Calculated properties

At the DFT-r2SCAN level, Zn in an interstitial site at the As core of the perfect 60° dislocation in gallium monoarsenide (GaAs) (F-43m) (Burgers vector 1/2⟨110⟩, line along ⟨110⟩, glide plane (111), core structure: glide set, with a 5/7 ring and a single period, one defect per 16.0 Å of line) (remark: this method missed its lab check in Si; the core shifts or is rebuilt, so it depends on the defects' spacing) shows a binding energy to the dislocation (positive = attractive) at a Fermi level 0.16 eV above the VBM of 1.69 eV and a binding energy to the dislocation (positive = attractive) at a Fermi level 0.72 eV above the VBM of 2.19 eV. According to r2SCAN on r2SCAN+rVV10 geometries, an I atom (bonded to Ga; accepting an H bond from O; one of 3 alike) of intact adsorbed GaI3 on α-cristobalite SiO2(101) with 4.9 single silanols per nm² (coverage 0.61 per nm²) has a Bader atomic charge q(I) in the electronic ground state of -0.40 e, a final-state Bader charge of I, including the core-hole charge of 0.21 e, a core-hole-induced increase in the adsorbate's Bader electron count (overestimates CT) of 0.09 and an initial-state I 3d5/2 CLS range over like atoms (max − min) of 0.38 eV. At the DD-PBE0 on HSE06 geometries level, the (O_N + Al_B) complex in hexagonal boron nitride (at the measured lattice, charge 0, spin 1/2, about Cs symmetry) shows a total spin population on the Al atoms of 0.27 electrons, a total spin population on the B atoms of 0.42 electrons, a total spin population on the N atoms of 0.26 electrons and a total spin population on the O atoms of 0.06 electrons. According to DFT-HSE06, Co_i in ordered PbZr0.5Ti0.5O3 (R3m) (remark: a lower state may be missing; the carriers may be the host's own; a charge may not be stable; a further charge may be stable; this method missed its lab check) has a lowest stable charge state of -1 e. At the harmonic transition-state theory on r2SCAN+rVV10//rev-vdW-DF2 level, the reaction MoHCp(CO)3* → MoH(CO)3* + (Cp)* on Mo(110) precovered with 1.7 (Cp) per nm² (1.75 nm² cell) (remark: the same calculation in rev-vdW-DF2 missed its lab check on clean surfaces' barriers; an adsorbed state may be short-lived; it may split as it lands; only an estimate, as no saddle converged; may be too fast, as any rise to the separated fragments isn't counted) shows a lg(k_fwd/s⁻¹) at 200 °C of -19.0, a lg(k_fwd/s⁻¹) at 300 °C of -13.6 and a lg(k_fwd/s⁻¹) at 400 °C of -9.7. At the LAK on r2SCAN geometries level, an O atom (bonded to 2 In and 1 Ga; 2.54 Å from the defect) at interstitial H (charge -1; as H on metal; nearest metals In at 1.8 Å, In at 2.1 Å, Ga at 2.7 Å, In at 3.2 Å and Ga at 3.4 Å) in amorphous oxide of In and Ga in the atomic ratio 1:1 (remark: such values missed their lab check; a learned potential made the glass; usually not the lowest form at this charge; includes a lasting rearrangement of the glass) shows a NQCC C_Q for ¹⁷O of 4.42 MHz. At the r2SCAN+rVV10 level, gallium-doped Hf0.5Zr0.5O2 in the polar Pca2_1 phase, Ga on 12.5% of cation sites with compensating V_O on 3.12% of O sites (clamped to the polar phase's (111) plane at +2% biaxial strain, in its own lowest orientation, one quasi-random Hf14Zr14Ga4O62 cell) (remark: not checked against measurements; the polar phase is strongly distorted; the best-oriented polar phase is strongly distorted) shows an energy relative to the polar orthorhombic Pca2_1 film of -1.6 meV per formula unit. According to HISS, Li on Ga's site next to Zn on Ga's site in wurtzite GaN (P63mc) (net spin 2 μB at charge +1 and 1 μB at charge 0) (remark: such values missed their lab check) has a ΔE_rel at q = +1, initial geometry q = 0 of 1.05 eV, an electron–phonon coupling strength (Huang–Rhys factor) in charge state +1, from the geometry of charge state 0 of 25, an effective vibrational quantum ħΩ at charge +1 along the generalized coordinate Q between charge states +1 and 0 of 39 meV, a ΔE_rel at q = 0, initial geometry q = +1 of 1.16 eV, an electron–phonon coupling strength (Huang–Rhys factor) in charge state 0, from the geometry of charge state +1 of 25 and an effective vibrational quantum ħΩ at charge 0 along the generalized coordinate Q between charge states +1 and 0 of 44 meV. According to DFT-r2SCAN, Sb_C in tungsten hemicarbide (W2C) (P-31m) (the lowest of the inequivalent sites) (remark: not checked against measurements) has a solution energy of Sb relative to bulk Sb and diamond of 7.43 eV. At the transition-state theory on PBEsol level, a single Ta atom adsorbed at an A-type, square-microfaceted step of Hf(0001) (remark: the same calculation in r2SCAN+rVV10 missed its lab check on barriers; functionals disagree on its spin) shows a Γ_hop per path for step descent at 25 °C of 9.3e-22 s⁻¹, a Γ_hop per path for step descent at 100 °C of 4.2e-15 s⁻¹, a Γ_hop per path for step descent at 250 °C of 1.6e-07 s⁻¹ and a Γ_hop per path for step descent at 400 °C of 0.0026 s⁻¹. At the r2SCAN+rVV10 level, the etch step (*Ge)GeH2Cl + HCl(g) → *GeH + GeH2Cl2(g) (HCl breaking the last Ge-Ge back bond) on Ge(111), with one H on each top Ge atom (1.25 nm² cell) shows a ΔZPE‡ (relative to the adsorbed state) of -0.05 eV, a zero-point energy correction to the TS energy with respect to the isolated reactants of -0.02 eV, a ΔZPE_ads (before reaction) of 0.04 eV and a zero-point correction ΔE_ZPE to the energy of reaction from isolated reactants to isolated products of 0.05 eV. At the ωB97M-V with measured sublimation enthalpies level, the reaction Co(iPr-amd)2(g) + 2 Al(CH3)3(g) → Co(s) + 2 Al(iPr-amd)(CH3)2(g) + 1/2 CH3CH2CH3(g) + 1/2 CH4(g) (iPr-amd: N,N'-diisopropylacetamidinate) (remark: this method missed its lab check) shows a reaction enthalpy ΔH at T = 298 K of -4.71 eV.